DFT results

* Ta2SiGe3 [Amm2]: r2SCAN meta-GGA mean density of states in a window of roughly ±0.4 eV centred on EF 0.263 states/eV per atom
* orthorhombic Li2MnBr2Cl2 [Pmm2], 2 + 2 superlattice: r2SCAN meta-GGA total magnetic moment per atom 0.71 Bohr magnetons per atom
* Cd2In2BiSbSe2 [Pm], 1 + 1 superlattice: r2SCAN meta-GGA mass density 5.932 g cm⁻³, average nearest-neighbour interatomic distance 2.724 Å, a-axis lattice constant 7.807 Å, unit-cell edge length b 4.556 Å, lattice parameter c 7.876 Å, cell angle beta (conventional cell) 109.5 °
* A15 Nb3Si [Pm-3n]: rSCAN mean density of states in a window of roughly ±0.4 eV centred on EF 1.054 states/eV per atom
* hexagonal ZrMnGaC [P-6m2]: PET-OMat-S (machine-learned potential) formation energy -0.39 eV/atom
* cubic AlSe (aluminium monoselenide) [Fm-3m]: GGA-PBEsol formation energy -0.46 eV/atom
* monoclinic ordered AgAl0.5In0.5Se2 [P21], 2 + 2 superlattice: HSE06 hybrid DFT (remark: doubtful: it includes the strain energy of another functional's geometry) formation energy -0.57 eV/atom
* MoS2 [R-3m]: rev-vdW-DF2 formation energy -0.78 eV/atom; vs experiment: MoS2 (P63/mmc): formation enthalpy = -0.951 eV/atom (298 K, crystalline, fluorine bomb calorimetry)
* rhombohedral Sr3Pb3Sn2O2 [R-3m], 1 + 1 superlattice: HISS incompressibility 53 GPa
* orthorhombic Cu2AlB2 [Cmmm]: DFT-LDA mean density of states in a window of roughly ±0.4 eV centred on EF 0.289 states/eV per atom
* rhombohedral ZrTl3Cd3 [R3m], 2 + 2 superlattice: HSE06 hybrid DFT calculated energy gap 0.00 eV
* rhombohedral Sc4CuAuZnAl [R3m], 1 + 1 superlattice: DFT-LDA (remark: doubtful: it includes the strain energy of another functional's geometry) formation energy -0.46 eV/atom